Calculated properties

crystal	case	functional	remark	P_ind at 1 MV/cm along the more polarizable of +a and −a [μC/cm²]	a-axis stored energy density U at 1 MV/cm for the softer polarity [J/cm³]
perovskite CaTiO3 with 2 Na for Ca and 2 Nb for Ti in 8 formula units	one quasi-random cell, stress-free, space group P1, pseudocubic axes a ≤ b ≤ c, single domain at 0 K and fixed strain	r2SCAN+rVV10 with PBEsol's Born charges and ε∞	this method missed its lab check; the perovskite cell's tilts and polarity may come from its cation order; the cell is polar, so this may be a frozen ferroelectric's response; its force constants are noisier than usual; r2SCAN+rVV10 overestimates undoped CaTiO3's permittivity	11.94	5.18